Simulation summary

Crystal  Symmetry  System  Method  Remark  Isotropic hyperfine parameter a for ²⁷Al [MHz]  b(²⁷Al) = (A<sub>∥</sub> − A<sub>iso</sub>)/2 [MHz]
wurtzite AlN  P6<sub>3</sub>mc  Ca-Ge pair (Ca<sub>Al</sub>–Ge<sub>Al</sub>), charge +1, spin 1/2, about C1 symmetry, nucleus: Al with 4 N at 1.86 to 1.90 Å, 1.9 Å from the atom with the most spin, the higher in isotropic coupling's size of 2 such  HSE06  the isotropic part lacks core polarization  -27.6  0.84
α-Al<sub>2</sub>O<sub>3</sub>  -  C-Zn pair (C<sub>Al</sub>–Zn<sub>Al</sub>), charge +1, spin 1/2, about C1 symmetry, nucleus: Al with 6 O at 1.86 to 1.96 Å, 1.91 Å from the atom with the most spin  DD-PBE0 on HSE06 geometries  the isotropic part lacks core polarization  -16.3  1.15